Hf1 Mg4 O8 Sn1 in F-43m, cubic, neutral interstitial H (H_i), supercell of 28 atoms
functional: r²SCAN
max. displacement of host atoms: 0.230 Å

LuB2C in Pbam, (100) surface, 13.3 Å film
functional: HISS
calculated Eg: 0.00 eV